ordered BiSbSe1.5S0.5Te (Pm, no. 6), shear strain of +2.25% between the [100] and [010] directions; PBE+D3(BJ); energy relative to the unstrained cell: 1.267 meV/atom; shear stress: 0.635 GPa
ordered CdS0.4Se0.2Te0.4 (R3m, no. 160), under biaxial strain of +2% in the (0001) plane, other dimensions fixed; MACE-MPA-0 (machine-learned potential); energy relative to the unstrained cell: 6.945 meV/atom; mean in-plane stress, positive in tension: 1.697 GPa
ordered InP0.25As0.75 (P-43m, no. 215), under uniaxial strain of +0.8% in the [111] direction; DFT (r2SCAN); energy relative to the unstrained cell: 0.537 meV/atom; uniaxial stress, positive in tension: 0.795 GPa
PbGeCSi (P3m1), -3.6% biaxial strain in the (0001) plane; PW91 (remark: doubtful: it includes the strain energy of another functional's geometry); energy relative to the unstrained cell: 58.16 meV/atom
TaVO5 (P2_1/m, no. 11), shear strain of +6.75% between the [100] and [010] directions; PET-OMAD-S (machine-learned potential); energy relative to the unstrained cell: 7.760 meV/atom; shear stress: 3.273 GPa
GeSc2SeTe3 (Imm2), +3% uniaxial strain along [001]; PET-OMAD-S (machine-learned potential); energy relative to the unstrained cell: 5.288 meV/atom; uniaxial stress, positive in tension: 1.821 GPa
ZrSnPtSe6 (R3, no. 146), -1.6% isotropic strain within the (0001) plane; rev-vdW-DF2; energy relative to the unstrained cell: 3.861 meV/atom; mean in-plane stress, positive in tension: -1.555 GPa
Ga3As2Sb (Imm2, no. 44), -3% isotropic strain within the (100) plane; DFT (PBE); energy relative to the unstrained cell: 18.04 meV/atom; mean in-plane stress, positive in tension: -3.853 GPa
Co2NiAg (P3m1, no. 156), under uniaxial strain of -0.5% in the [0001] direction; PET-OMat-S (machine-learned potential); energy relative to the unstrained cell: 0.223 meV/atom; uniaxial stress, positive in tension: -1.125 GPa
wurtzite CdSe (P6_3mc, no. 186), +0.75% isotropic strain within the (0001) plane; DFT (PBE); energy relative to the unstrained cell: 0.812 meV/atom; mean in-plane stress, positive in tension: 0.572 GPa
ordered Mg0.4Zn0.6O (Imm2, no. 44), -1.5% isotropic strain within the (001) plane; rigid-ion Morse (force field); energy relative to the unstrained cell: 1.290 meV/atom; mean in-plane stress, positive in tension: -1.215 GPa
TiNiSi2 (P4/mmm, no. 123), +1.5% isotropic strain within the (001) plane; PET-OMat-S (machine-learned potential); energy relative to the unstrained cell: 3.624 meV/atom; mean in-plane stress, positive in tension: 2.859 GPa
CdZnS2 (P3m1), -4.5% biaxial strain in the (0001) plane, other dimensions held; PET-OMat-S (machine-learned potential); energy relative to the unstrained cell: 42.38 meV/atom; mean in-plane stress, positive in tension: -7.159 GPa
MoSTe, sheet, under an in-plane biaxial strain of +1%; DFT (r2SCAN); energy relative to the unstrained cell: 2.468 meV/atom; mean in-plane stress, positive in tension: 1.305 N/m
ordered Hg0.5Zn0.5S (R3m, no. 160), +2% isotropic strain within the (0001) plane; DFT (LDA); energy relative to the unstrained cell: 5.982 meV/atom; mean in-plane stress, positive in tension: 2.184 GPa
ordered CuIn0.5Al0.5Se2 (I-4, no. 82), uniaxial ε_[100] = +3%, ε_⊥ = 0; DFT (PBE) (remark: doubtful: it includes the strain energy of another functional's geometry); energy relative to the unstrained cell: -8.457 meV/atom
ordered Ge0.5Si0.5O2 (I-4, no. 82), +2.25% isotropic strain within the (001) plane; DFT (LDA); energy relative to the unstrained cell: 1.602 meV/atom; mean in-plane stress, positive in tension: 0.797 GPa
CrZrCN (R3m, no. 160), -1% isotropic strain within the (0001) plane; r²SCAN+rVV10 (remark: not the ground state; doubtful); energy relative to the unstrained cell: 3.983 meV/atom; mean in-plane stress, positive in tension: -5.652 GPa
ordered Hf0.2Ti0.8N (Immm, no. 71), shear strain of +2.4% between the [010] and [001] directions; MACE-MPA-0 (machine-learned potential); energy relative to the unstrained cell: 2.225 meV/atom; shear stress: 2.957 GPa
ordered Zr0.25Ti0.75O2 (P2/m, no. 10), -3% isotropic strain within the (100) plane; PET-OMAD-S (machine-learned potential); energy relative to the unstrained cell: 18.71 meV/atom; mean in-plane stress, positive in tension: -9.056 GPa
Ti2Fe4SnC (P4/mmm, no. 123), -1.2% isotropic strain within the (100) plane; DFT (PBE) (remark: doubtful: it includes the strain energy of another functional's geometry); energy relative to the unstrained cell: 17.28 meV/atom
ordered Sn0.5Ge0.25Si0.25 (P-4m2, no. 115), uniaxial ε_[110] = +1%, ε_⊥ = 0; LAK; energy relative to the unstrained cell: 0.849 meV/atom; uniaxial stress, positive in tension: 0.916 GPa
Al2SeS (P-6m2), -1.5% biaxial strain in the (0001) plane; PET-OMAD-S+D3(BJ) (machine-learned potential); energy relative to the unstrained cell: 3.716 meV/atom; mean in-plane stress, positive in tension: -1.882 GPa
Zn2PBr (R3m, no. 160), shear strain of +1.12% between the [11-20] and [1-100] directions; PBE+D3(BJ); energy relative to the unstrained cell: 0.203 meV/atom; shear stress: 0.280 GPa
Co2AgPd (P-6m2, no. 187), uniaxial ε_[1-100] = +1.6%, ε_⊥ = 0; EAM (force field); energy relative to the unstrained cell: 2.652 meV/atom; uniaxial stress, positive in tension: 3.801 GPa
NiFe (R-3m, no. 166), +1.5% isotropic strain within the (0001) plane; DFT (PBE) (remark: doubtful); energy relative to the unstrained cell: 5.246 meV/atom
MnNi3O4 (P2/m, no. 10), -1% isotropic strain within the (001) plane; SevenNet-l3i5 (machine-learned potential); energy relative to the unstrained cell: 2.096 meV/atom; mean in-plane stress, positive in tension: -3.456 GPa
ordered WS1.5Se0.5, sheet, under an in-plane biaxial strain of +1%; DFT (PBE); energy relative to the unstrained cell: 2.885 meV/atom; mean in-plane stress, positive in tension: 1.605 N/m
Cu2Al3 (P-3m1, no. 164), -1.6% isotropic strain within the (0001) plane; EAM (force field); energy relative to the unstrained cell: 3.603 meV/atom; mean in-plane stress, positive in tension: -2.280 GPa
zinc-blende GaBi (F-43m), -1.6% uniaxial strain along [001]; PBEsol+D3(BJ); energy relative to the unstrained cell: 0.942 meV/atom; uniaxial stress, positive in tension: -0.597 GPa
ScZnAlO4 (R3m, no. 160), -1.2% isotropic strain within the (0001) plane; PET-OMat-S (machine-learned potential); energy relative to the unstrained cell: 3.001 meV/atom; mean in-plane stress, positive in tension: -3.667 GPa
ordered CdSe0.4Te0.6 (R3m, no. 160), shear strain of +1.12% between the [1-100] and [11-20] directions; PET-OMAD-S (machine-learned potential); energy relative to the unstrained cell: 0.171 meV/atom; shear stress: 0.168 GPa